Simulation summary

When InAg3 (#139) is calculated with PBEsol, the E_f is -0.1 eV/atom.